{"formula": "Zn2CdMgS4", "sg": "#121", "case": "temperature: 300", "xc": "Boltzmann equation in the hybrid HSE06", "average lattice thermal conductivity at 300 K from the Boltzmann transport equation (HSE06) [W m-1 K-1]": 11.78, "phonon thermal conductivity κph in the direction where it is lowest, from the Boltzmann equation with HSE06 at 300 K [W m-1 K-1]": 11.52, "highest-to-lowest directional ratio of lattice thermal conductivity κl at 300 K obtained by solving the BTE with HSE06": 1.03, "mean relative phonon linewidth at 300 K (BTE, HSE06) [%]": 1.33, "κC/(κP + κC) at 300 K (phonon BTE, HSE06) [%]": 0.91}
{"formula": "Zr4BN3", "sg": "R-3m", "case": "spin-orbit: if heavy", "xc": "r2SCAN", "lowest principal value of ρe-ph at 300 K from r2SCAN with any correction for spin-orbit interaction [μΩ·cm]": 30.97, "resistivity along the most resistive direction divided by that along the least resistive (r²SCAN, any spin-orbit correction included)": 1.20, "ρph(77 K) from Ziman's formula (r2SCAN, with any SOC correction) [μΩ·cm]": 3.38, "temperature coefficient of the phonon-limited resistivity at 300 K (r2SCAN, with any spin-orbit correction) [% per K]": 0.420, "electron Drude lifetime τD at T = 300 K from r2SCAN, with spin–orbit correction if any [fs]": 6.1, "plasma energy ħω_p calculated with r2SCAN, including any SOC shift [eV]": 4.94}
{"formula": "ULi2Cl6", "sg": "#162", "case": "(0001) surface plane", "xc": "r2SCAN", "ionisation energy [eV]": 6.7}
{"formula": "Hf3LiN4", "sg": "#139", "case": "(001) surface plane", "xc": "r2SCAN", "E_surf [J/m²]": 1.5}